DFT results

DFT-PBEsol run on ordered Mg₀.₅Cd₀.₅GeP₁.₅As₀.₅ (No. 1), +1.5% axial strain in the [010] direction finished: softest optical mode frequency at q = 0 (negative if unstable) = 66.20 cm-1
DFT-HSE06 run on WMoRu (No. 129) finished: average DOS within approximately ±0.2 eV of the Fermi level = 0.444 states/eV per atom
r²SCAN+rVV10 run on Cu₂CrS₄ (No. 111), +2% biaxial strain parallel to (001), zero out-of-plane strain (remark: without LO-TO splitting) finished: highest optical phonon frequency at Γ = 474 cm-1
DD-r²SCANH run on MgCdZn₄Te₆ (No. 156) finished: calculated lowest direct bandgap = 2.268 eV